| Compound | Symmetry | Case | Theory | Theoretical band gap [eV] | experimental value |
|---|---|---|---|---|---|
| Sc₃CoAl₃SiGe | No. 174 | - | PBEsol | 0.00 | - |
| Mg₂CdZn₂Se₅ | No. 160 | +1% isotropic strain within the (0001) plane | GW (G0W0@r2SCAN) | 2.43 | - |
| Mg₆ZrO₈ | No. 225 | - | HSE06 | 6.24 | - |
| plumbic oxide | No. 136 | in the SnO₂ lattice | B3PW91 | 1.58 | unstrained PbO2 (β, P42/mnm): optical gap = 1.7 eV |